First-principles data

r2SCAN+U predicts that Cu9V4O18Cl2 [#2] has a fully spin-polarised energy range at the top of the valence band of 0.31 eV and a width of the fully spin-polarized energy window above the CBM of 0.04 eV. r²SCAN gives IrAsP [#14] an electric field gradient Vzz at As of 8.07 ×10²¹ V/m², an EFG asymmetry parameter η at the As site of 0.83, a magnitude of CQ(As) of 60.7 MHz, a highest zero-field quadrupole resonance frequency of the As nuclei of 33.6 MHz, an electric field gradient Vzz at P of -5.69 ×10²¹ V/m² and an EFG asymmetry parameter η at the P site of 0.29. r²SCAN predicts that HfVSi [#139] has an enthalpy of formation of -0.77 eV per atom. r²SCAN predicts that Ti4InC [#63] has an avg. Bader charge (Ti) of 0.96 e, an avg. Bader charge (In) of -1.51 e and an avg. Bader charge (C) of -2.33 e. r²SCAN gives Hf2TiIr2In3 [#38] a reflectivity at 450 nm of 55 %, a reflectivity at 550 nm of 56 %, a reflectivity at 633 nm of 59 % and a reflectivity at 650 nm of 58 %. r²SCAN predicts that ThBe13 [#226] has a density of states at the Fermi energy of 0.17 per eV per atom. r²SCAN predicts that Y2Ir3Si4 [#64] has a L* of 72, a CIELAB a* of 1, a b* (CIELAB color) of 4 and a chroma (C*ab) of 4. r²SCAN predicts that Bi2MnRhO8 [#65] has a magnetic moment of 0.00 Bohr magnetons per atom.